1. H₂O* + F* → HF* + OH* on Rh(100): harmonic transition-state theory on r²SCAN+rVV10//rev-vdW-DF2 (remark: the same calculation in rev-vdW-DF2 missed its lab check on barriers; a lower minimum lies just before the saddle; no saddle was found on the path) log10 of the forward rate constant in s⁻¹ (200 °C, per site at unit coverages) 11.4, log10 of the forward rate constant in s⁻¹ (300 °C, per site at unit coverages) 11.8, log10 of the forward rate constant in s⁻¹ (400 °C, per site at unit coverages) 12.2
2. the reaction Ru(dmpd)2* → Ru(CH3C(CH)CHC(CH2)CH3)(dmpd)* + H* on Ru(0001) precovered with 0.6 dmpd per nm², 1.59 nm² cell, dmpd: 2,4-dimethylpentadienyl: harmonic transition-state theory on r²SCAN+rVV10//rev-vdW-DF2 (remark: the same calculation in rev-vdW-DF2 missed its lab check on clean surfaces' barriers; may be too fast, as any rise to the separated fragments isn't counted) log10 of the forward rate constant in s⁻¹ (200 °C) 12.3, log10 of the forward rate constant in s⁻¹ (300 °C) 12.5, log10 of the forward rate constant in s⁻¹ (400 °C) 12.7
3. the reaction WO(C6H6)* → W(C6H6)* + O* on W(110): harmonic transition-state theory on r²SCAN+rVV10//rev-vdW-DF2 (remark: the same calculation in rev-vdW-DF2 missed its lab check on barriers; an adsorbate's ring lies on the surface, and has nearly left its metal; the barrier may be far too high, as the path may not begin at the reactant's lowest pose) log10 of the forward rate constant in s⁻¹ (200 °C) 1.7, log10 of the forward rate constant in s⁻¹ (300 °C) 3.7, log10 of the forward rate constant in s⁻¹ (400 °C) 5.1, log10 of the backward rate constant in s⁻¹ (300 °C, per site at unit coverages) 3.3
4. the reaction AlH2(N(CH3)2)* → AlH(N(CH3)2)* + H* on Al/Cu-terminated η2-CuAl(001) (axes b < c < a): harmonic transition-state theory on optB88-vdW//rev-vdW-DF2 (remark: the same calculation in rev-vdW-DF2 missed its lab check on barriers) log10 of the forward rate constant in s⁻¹ (200 °C) 5.4, log10 of the forward rate constant in s⁻¹ (300 °C) 6.7, log10 of the forward rate constant in s⁻¹ (400 °C) 7.6, log10 of the backward rate constant in s⁻¹ (300 °C, per site at unit coverages) 7.2, log10 of the reaction probability per collision from the gas (300 °C) 0.0